| crystal | symmetry | case | functional | remark | result |
|---|---|---|---|---|---|
| ordered W0.75Mo0.25Te2 | No. 187 | neutral V_W defect (site 2 of 2), 36-atom supercell, referenced to the pure elements | GGA-PBEsol | doubtful: it includes the strain energy of another functional's geometry | E_f 2.59 eV |
| BiSb3S3Te3 | No. 8 | - | PET-MAD-S 1.6+D3(BJ) (machine-learned potential) | - | VRH shear modulus G 9.64 GPa; isotropic Young's modulus in the Voigt–Reuss–Hill (VRH) scheme 25.54 GPa; Voigt-Reuss-Hill Poisson ratio ν_VRH 0.324 |
| SeS (selenium monosulfide) | No. 3 | - | LDA | doubtful: the cell and its end members may not have kept one structure | mixing energy relative to Se and S in the P3121 structure 36.17 meV per atom |
| MgZn4SSe4 | R3m | B substituting for Zn (site 2 of 4), 1 in 12 | B3LYP+D3(BJ) | - | computed widest band gap in the vicinity of the Fermi level 1.656 eV; computed gap between the highest occupied and lowest unoccupied levels 0.000 eV |
| molybdenum vanadium sulfide (MoVS4) | No. 187 | Al_V defect, 1 of 4 replaced | rev-vdW-DF2 | - | ΔE_sub 2.20 eV |
| strontium calcium osmium hydride (SrCaOsH6) | No. 216 | (110) facet, d_slab = 5.2 Å | HSE06@PBE | - | ionization potential 4.64 eV |
| ordered Hf0.5Ti0.5VO4 | No. 1 | - | PBE+rVV10L | doubtful: it includes the strain energy of another functional's geometry | ΔHf -2.85 eV per atom |
| Sb2Se2Te | R3m | Br substituting for Te, under +2% of biaxial strain in the (0001) plane, 1 in 7 | PBE+D3(BJ) | - | ΔE_sub -0.27 eV |